Crystal, Symmetry, Case, Method, Calculated largest energy gap near the Fermi level [eV], Calculated occupied-unoccupied gap [eV], experimental value
2H-WS2, P63/mmc, "N substituting for S, under +3% of biaxial strain in the (0001) plane, 6.25% N", GFN1-xTB (tight binding), 0.381, 0.000, "undoped WS2 (P63/mmc): band gap = 1.35 eV (indirect, bulk)"